According to DFT-r2SCAN, a (110) slab of tetragonal Mg2SnGeSb4 (I-4) (remark: may be polar) has a surface energy per unit area of 0.64 J/m2.